{"compound": "beta-trisilicon tetranitride", "system": "Hf incorporated on the Si sublattice paired with interstitial O, charge 0, atom: Hf with 5 N at 1.99 to 2.77 Å and 1 O at 2.03 Å, part of the defect", "method": "HSE06 ΔSCF on r²SCAN geometries", "remark": "such values missed their lab check, which had only other elements; the frozen core may make Hf's shifts 10 to 20% too large", "core-level Hf 4f binding-energy shift (relative to Hf on Si's site at charge 0) [eV]": -0.02}
{"compound": "a-HfO2/a-In3GaZn2O8 stack", "system": "Hf atom (bonded to 6 O at 2.05 to 2.14 Å; 2.3 Å from the defect's centre; 1.2 Å into the amorphous HfO2 from the interface) at an O vacancy (charge +2; 0.7 Å into the amorphous In3GaZn2O8 from the interface) in a stack", "method": "PBEsol ΔSCF on HSE06 geometries", "remark": "atoms' shifts narrowly missed their lab check; one small model of the interface; the frozen core made Hf's shifts 21% too large in test molecules", "core-level Hf 4f binding-energy shift (relative to the mean line inside the amorphous HfO2 without the defect) [eV]": 0.31, "initial-state part of the Hf 4f shift (relative to the mean line inside the amorphous HfO2 without the defect) [eV]": 0.31, "final-state (screening) part of the Hf 4f shift (relative to the mean line inside the amorphous HfO2 without the defect) [eV]": 0.00}
{"compound": "monoclinic HfO2(001) on amorphous SiO2", "system": "Hf atom (bonded to 8 O at 2.05 to 2.60 Å; 3.3 Å from the defect's centre; 1.4 Å into the monoclinic HfO2 from the interface) at an O vacancy with added N (charge +2; spin moment 1 μB; 0.3 Å into the amorphous SiO2 from the interface) in a stack", "method": "PBEsol ΔSCF on HSE06 geometries", "remark": "atoms' shifts narrowly missed their lab check; one small model of the interface; the mean of any spin-split line; includes a wider rearrangement of the stack; atoms move off their sites; the frozen core made Hf's shifts 21% too large in test molecules", "core-level Hf 4f binding-energy shift (relative to the mean line inside the monoclinic HfO2 without the defect) [eV]": 0.95}
{"compound": "Si(001) with an overlayer of HfO2", "system": "Hf atom (bonded to 7 O at 2.03 to 2.35 Å; 2.8 Å from the defect's centre; 3.1 Å into the amorphous HfO2 from the interface) at an O vacancy with added H (charge +1; 1.7 Å into the amorphous HfO2 from the interface) in a stack", "method": "r²SCAN ΔSCF on HSE06 geometries", "remark": "atoms' shifts narrowly missed their lab check; one small model of the interface; atoms move off their sites; the passivant doesn't stay bonded at the defect; the frozen core made Hf's shifts 21% too large in test molecules", "core-level Hf 4f binding-energy shift (relative to the same atom without the defect) [eV]": 0.26}